Simulation summary

compound  symmetry  case  theory  remark  result
Al2MgO4 spinel  -  gallium at the aluminum position  r²SCAN with HSE06 band edges  a charge may not be stable  upper limit of the stable charge-state range 0.00 e; minimum stable charge state -2 e
zincblende AlAs  F-43m  silicon at the arsenic position  DFT-HSE06  a further charge may be stable; not checked against measurements  upper limit of the stable charge-state range 0.00 e; minimum stable charge state -1 e
B20 RuSi  -  interstitial arsenic  DFT-HSE06  a lower state may be missing; the guest may have taken a host atom's site; this method missed its lab check  upper limit of the stable charge-state range 1 e; minimum stable charge state 0.00 e
2H-WSe2  -  interstitial tantalum  r²SCAN+rVV10 with HSE06 band edges  a lower state may be missing; a charge may not be stable; a further charge may be stable  upper limit of the stable charge-state range 3 e; minimum stable charge state -2 e
alpha-GeTe  R3m  titanium at the germanium position  r²SCAN+rVV10 with HSE06 band edges  a charge may not be stable; this method missed its lab check  upper limit of the stable charge-state range 2 e
monoclinic ZrO2  P21/c  tin at the zirconium position  r²SCAN with HSE06 band edges  a further charge may be stable  upper limit of the stable charge-state range 0.00 e; minimum stable charge state -2 e
rhombohedral LaAlO3  R-3c  Si on Al's site  DD-RSH-CAM  a further charge may be stable; this method missed its lab check  upper limit of the stable charge-state range 1 e; minimum stable charge state 0.00 e
diamond-cubic Ge  -  oxygen at a substitutional site  r²SCAN with HSE06 band edges  a further charge may be stable; this method missed its lab check  upper limit of the stable charge-state range 0.00 e
ordered Ge0.25Si0.75  P-4m2  beryllium at the germanium position, alloy with ordered site occupancies  r²SCAN with HSE06 band edges  a further charge may be stable; this method missed its lab check  upper limit of the stable charge-state range 0.00 e; minimum stable charge state -2 e
Cu2O  Pn-3m  gallium at the copper position  DFT-HSE06  a further charge may be stable  upper limit of the stable charge-state range 1 e; minimum stable charge state 0.00 e
zinc-blende InSb  F-43m  interstitial Cr  DD-RSH-CAM  a lower state may be missing; a further charge may be stable; this method missed its lab check  upper limit of the stable charge-state range 1 e; minimum stable charge state 0.00 e
2H-MoS2  -  manganese at the molybdenum position  DD-RSH-CAM  this method missed its lab check  upper limit of the stable charge-state range 1 e; minimum stable charge state -2 e